amorphous 1:3:6 indium-gallium-zinc oxide, O atom (neighbours Ga at 1.89 Å (which has 4 O), Zn at 1.93 Å (4 O), In at 2.07 Å (6 O)), sample 5, generated by quenching, no defect introduced, smeared by 1 eV, energy axis anchored to the peak position measured for ZnO
functional: LAK with a full core hole on r2SCAN geometries
remark: not checked against measurements; a learned potential made the glass
σ_peak (O K-edge absorption, 1st of 4 peaks): 0.91 Mb
O K-edge absorption cross section at the 2nd of 4 peaks: 0.92 Mb
O K-edge XANES peak cross-section (peak 3 of 4): 0.68 Mb
O K-edge NEXAFS peak height (absolute cross section, 4th of 4 peaks): 0.54 Mb

hydroxylated α-Al2O3(0001), with 15.3 bridging OH per nm², reaction O-H* + V(NMe2)4 → O-V(NMe2)3* + HNMe2 (first ligand exchange), 1.37 nm² cell
functional: r2SCAN+rVV10
zero-point vibrational contribution to the activation energy out of the adsorbed precursor state: 0.03 eV
zero-point correction to E_TS, with the separated reactants as the zero of energy: 0.04 eV
ΔE_ZPE of adsorption, prior to reaction: 0.01 eV
ZPE correction to the reaction energy, separated reactants → separated products: -0.03 eV

C6H6(ads) on Ti5Si3(0001) with Si/Ti termination
functional: r2SCAN+rVV10//rev-vdW-DF2
remark: the same calculation in rev-vdW-DF2 missed its lab check; run without spin, with rev-vdW-DF2's change with spin added; the program warned about an electronic state
E_ads (negative if bound): -2.06 eV
formation energy w.r.t. CH4(g) + H2(g): 5.21 eV

RhAl (space group Pm-3m), Zr migration by the vacancy mechanism, on Rh's site, paired with a vacancy of Rh
functional: r2SCAN meta-GGA
remark: not checked against measurements; an upper bound; activation energies built on it missed their lab check
E_m (3D): 3.85 eV
energy of the highest solute–vacancy exchange transition state above the lowest-energy solute–vacancy pair: 2.00 eV

amorphous SiO2 bearing 4.1 OH groups per square nanometer, W atom (in a molecule with no bond to the surface; bonded to 6 Cl) of intact adsorbed WCl6, coverage 0.69 × 10¹⁴ cm⁻²
functional: r2SCAN+rVV10
remark: one small patch, and a learned potential made the glass; the surface is metastable, as it has a lower form
smallest bonded W–Cl distance: 2.24 Å
distance from W to its farthest bonded Cl neighbor: 2.40 Å
vertical position with respect to the top non-H surface atom prior to adsorption: 0.6 Å

gaseous IrCp(vtms)(CO)⁻, doublet, anion of: carbonyl(cyclopentadienyl)(vinyltrimethylsilane)iridium
functional: ωB97X-D3(BJ)
remark: the ion is at best metastable
min. Ir-C distance (centre to ligand): 1.816 Å
longest centre–ligand distance r_max(Ir–C): 3.037 Å
angle between the Ir–C bond and the Ir–Cp centroid vector: 131 degrees
C-Ir-vtms angle: 109 degrees
Cp-Ir-vtms angle: 120 degrees

BBr3 + SiF2 → BBr2SiBrF2 (insertion, gas phase)
functional: CCSD(T)//ωB97X-D3(BJ)
remark: the same calculation in ωB97M-V missed its lab check on activation energies; its basis overbinds saddles with such heavy atoms, so the barrier is probably too low
Δ‡H at 298 K (singlet PES, referenced to separated reactants): 12.2 kJ/mol

an antiparallel bilayer of Sb2Te3 in AbCaB CbAcB stacking, sites lettered from the bottom, anions in capitals
functional: r2SCAN+rVV10
d_int (distance between the layers' facing atomic planes): 3.097 Å
ω_shear (rigid layers): 11.7 1/cm
interlayer breathing mode frequency in the rigid-layer approximation: 19.4 1/cm

non-crystalline Ti45Al30O25, simulated melt quench, clamped nuclei
functional: LDA + Kubo-Greenwood on PBEsol geometries
remark: the same calculation in r2SCAN missed its lab check on glasses; a learned potential made the glass
residual electrical resistivity: 230 μΩ cm

α-Ga2O3 (R-3c) doped with Nb on 6.25% of the Ga sites (2.6×10²¹ cm⁻³), neutral dopants arranged periodically, fixed undoped r2SCAN cell, without spin-orbit interaction
functional: HSE06 on r2SCAN geometries
remark: not checked against measurements
magnetic moment per impurity atom: 2 μ_B
site-projected magnetic moment of Nb: 1.52 μ_B
contribution of Nb's neighbours to the magnetic moment: 0.04 μ_B

cyclo[CH2CH2CH2CH2CH2]* on Al-terminated NiAl(100)
functional: detailed balance with unit sticking on rev-vdW-DF2
remark: this method missed its lab check on binding energies
base-10 logarithm of the desorption rate constant in s⁻¹ at 200 °C: 11.6
base-10 logarithm of the desorption rate constant in s⁻¹ at 300 °C: 12.2
base-10 logarithm of the desorption rate constant in s⁻¹ at 400 °C: 12.6

Al–O bond cleavage in AlCl2(H2O)-OAl(OH)2(H2O) (a cluster model of Al2O3) by HF in aqueous solution, 3 additional explicit water molecules, 1 M etchant, pathway in which the metal first binds the incoming group
functional: ωB97M-V/SMD//B3LYP-D4
remark: this method missed its lab check; the metal has fewer neighbors than in many solids, so may react far more easily than its film; the metal may hold too few waters; ωB97M-V's barriers on metals are below measured ones; forms with a further bridge, which can be much lower, were left out
maximum Gibbs energy rise from the reactants or any minimum to a later transition state at 25 °C: 37.9 kJ/mol
log10 of the reaction rate per bond in 1/s from the Eyring equation at 25 °C with 1 M etchant: 6.2